Crystal  Symmetry  Theory  Remark  Highest optical phonon frequency at Γ [1/cm]
Mg2PdAl  P63/mmc  HISS  without LO-TO splitting  321